We ran DFT (PBEsol) on the substitutionally Bi-doped Σ9 (221)[1-10] symmetric tilt boundary in fcc Al (Bi boundary coverage Γ = 1/(0.48 nm²), extension normal to the boundary at 0 K with the in-plane lattice clamped, bicrystal with 80 sites, least width 5.6 Å and 14 Å between adjacent boundaries) (remark: not checked against measurements) and found that its last normal stress before it first gives way is 1.3 GPa.
When an fcc Cu bicrystal with substitutional Sc at its Σ5 (210)[001] symmetric tilt boundary (Sc boundary coverage Γ = 1/(0.14 nm²), extension normal to the boundary at 0 K with the in-plane lattice clamped, bicrystal with 30 sites, least width 3.6 Å and 12 Å between adjacent boundaries) is calculated with RPBE (remark: not checked against measurements), the last normal stress before it first gives way is 8.5 GPa.